Calculated properties

CH3Cl adsorbed on the Al-terminated Ni2Al3(10-11) surface by rev-vdW-DF2 (remark: this method missed its lab check on binding energies) → ΔG_ads (harmonic approximation, 200 °C, 10 Pa) 0.59 eV, ΔG_ads (harmonic approximation, 300 °C, 10 Pa) 0.80 eV, ΔG_ads (harmonic approximation, 400 °C, 10 Pa) 1.00 eV
Si(CH3)3(OC(CH3)(CHC(CH3)(O))) adsorbate on the (111) surface of platinum by r2SCAN+rVV10//rev-vdW-DF2 (remark: the same calculation in rev-vdW-DF2 missed its lab check on binding energies) → ΔG_ads (harmonic approximation, 200 °C, 10 Pa) -0.75 eV, ΔG_ads (harmonic approximation, 300 °C, 10 Pa) -0.42 eV, ΔG_ads (harmonic approximation, 400 °C, 10 Pa) -0.09 eV
atomic Cl adsorbed on Al/Cu-terminated η2-CuAl(001) (axes b < c < a) by optB88-vdW//rev-vdW-DF2 (remark: the same calculation in rev-vdW-DF2 missed its lab check on binding energies) → ΔG_ads (harmonic approximation, 200 °C, 10 Pa) -3.14 eV, ΔG_ads (harmonic approximation, 300 °C, 10 Pa) -2.95 eV, ΔG_ads (harmonic approximation, 400 °C, 10 Pa) -2.75 eV
CH2CCHC(CH2)OH adsorbed on Ni/Si-terminated NiSi(010) (axes b < a < c) by r2SCAN+rVV10//rev-vdW-DF2 (remark: the same calculation in rev-vdW-DF2 missed its lab check on binding energies) → ΔG_ads (harmonic approximation, 200 °C, 10 Pa) -2.43 eV, ΔG_ads (harmonic approximation, 300 °C, 10 Pa) -2.12 eV, ΔG_ads (harmonic approximation, 400 °C, 10 Pa) -1.80 eV
Ir(MeCp)(chd) adsorbed on Ir(100), chd: 1,3-cyclohexadiene by optB88-vdW//rev-vdW-DF2 (remark: the same calculation in rev-vdW-DF2 missed its lab check on binding energies; an adsorbate's ring lies on the surface, and has nearly left its metal) → ΔG_ads (harmonic approximation, 200 °C, 10 Pa) -2.99 eV, ΔG_ads (harmonic approximation, 300 °C, 10 Pa) -2.67 eV, ΔG_ads (harmonic approximation, 400 °C, 10 Pa) -2.35 eV
HMe-amd adsorbed on Al/Cu-terminated θ-CuAl2(101), HMe-amd: N,N'-dimethylacetamidine by r2SCAN+rVV10//rev-vdW-DF2 (remark: the same calculation in rev-vdW-DF2 missed its lab check on binding energies) → ΔG_ads (harmonic approximation, 200 °C, 10 Pa) -0.39 eV, ΔG_ads (harmonic approximation, 300 °C, 10 Pa) -0.12 eV, ΔG_ads (harmonic approximation, 400 °C, 10 Pa) 0.15 eV
Al(N,N'-dimethylacetamidinate)Cl2 fragment on Al/Ni-terminated NiAl(110), Me-amd: N,N'-dimethylacetamidinate by optB88-vdW//rev-vdW-DF2 (remark: the same calculation in rev-vdW-DF2 missed its lab check on binding energies) → ΔG_ads (harmonic approximation, 200 °C, 10 Pa) -0.13 eV, ΔG_ads (harmonic approximation, 300 °C, 10 Pa) 0.18 eV
AlCp adsorbed on Al-terminated D023-ZrAl3(110) by r2SCAN+rVV10//rev-vdW-DF2 (remark: the same calculation in rev-vdW-DF2 missed its lab check on binding energies) → ΔG_ads (harmonic approximation, 200 °C, 10 Pa) -0.90 eV, ΔG_ads (harmonic approximation, 300 °C, 10 Pa) -0.66 eV, ΔG_ads (harmonic approximation, 400 °C, 10 Pa) -0.42 eV
CHCCCH adsorbed on Al/Ru-terminated RuAl(110) by optB88-vdW//rev-vdW-DF2 (remark: the same calculation in rev-vdW-DF2 missed its lab check on binding energies) → ΔG_ads (harmonic approximation, 200 °C, 10 Pa) -2.47 eV, ΔG_ads (harmonic approximation, 300 °C, 10 Pa) -2.18 eV, ΔG_ads (harmonic approximation, 400 °C, 10 Pa) -1.89 eV
SiH3Br on a ScSi(010) surface terminated by both Sc and Si atoms (indexed with c < a < b) by RPBE//rev-vdW-DF2 (remark: the same calculation in rev-vdW-DF2 missed its lab check on binding energies; some starts fell apart, so it may be short-lived) → ΔG_ads (harmonic approximation, 200 °C, 10 Pa) 0.21 eV, ΔG_ads (harmonic approximation, 300 °C, 10 Pa) 0.46 eV, ΔG_ads (harmonic approximation, 400 °C, 10 Pa) 0.70 eV
MeCpH(ads) on Rh(100), MeCpH: 1-methylcyclopentadiene by optB88-vdW//rev-vdW-DF2 (remark: the same calculation in rev-vdW-DF2 missed its lab check on binding energies) → ΔG_ads (harmonic approximation, 200 °C, 10 Pa) -1.18 eV, ΔG_ads (harmonic approximation, 300 °C, 10 Pa) -0.89 eV, ΔG_ads (harmonic approximation, 400 °C, 10 Pa) -0.61 eV
CO2/HfSi(210) adsorption system (Si-terminated surface, crystal axes chosen so that b < c < a) by optB88-vdW//rev-vdW-DF2 (remark: the same calculation in rev-vdW-DF2 missed its lab check on binding energies) → ΔG_ads (harmonic approximation, 200 °C, 10 Pa) -0.23 eV, ΔG_ads (harmonic approximation, 300 °C, 10 Pa) 0.02 eV, ΔG_ads (harmonic approximation, 400 °C, 10 Pa) 0.26 eV
CH3Cl adsorbed on tetragonal MoSi2(110) with mixed Mo/Si termination by optB88-vdW//rev-vdW-DF2 (remark: the same calculation in rev-vdW-DF2 missed its lab check on binding energies) → ΔG_ads (harmonic approximation, 200 °C, 10 Pa) 0.35 eV, ΔG_ads (harmonic approximation, 300 °C, 10 Pa) 0.57 eV, ΔG_ads (harmonic approximation, 400 °C, 10 Pa) 0.78 eV
SiF4 adsorbed on the Si-terminated Mo5Si3(110) surface by rev-vdW-DF2 (remark: this method missed its lab check on binding energies) → ΔG_ads (harmonic approximation, 200 °C, 10 Pa) 0.85 eV, ΔG_ads (harmonic approximation, 300 °C, 10 Pa) 1.06 eV, ΔG_ads (harmonic approximation, 400 °C, 10 Pa) 1.26 eV
Mo(CH2CHCHCH2)3_ads on molybdenum (110) by RPBE//rev-vdW-DF2 (remark: the same calculation in rev-vdW-DF2 missed its lab check on binding energies; some starts fell apart, so it may be short-lived) → ΔG_ads (harmonic approximation, 200 °C, 10 Pa) -2.32 eV, ΔG_ads (harmonic approximation, 300 °C, 10 Pa) -2.00 eV, ΔG_ads (harmonic approximation, 400 °C, 10 Pa) -1.68 eV
SiH3N(C(CH3)(NCH3))(CH3) on the CoSi2(110) surface terminated by both Co and Si by rev-vdW-DF2 (remark: this method missed its lab check on binding energies; some starts fell apart, so it may be short-lived) → ΔG_ads (harmonic approximation, 200 °C, 10 Pa) 0.55 eV, ΔG_ads (harmonic approximation, 300 °C, 10 Pa) 0.87 eV, ΔG_ads (harmonic approximation, 400 °C, 10 Pa) 1.18 eV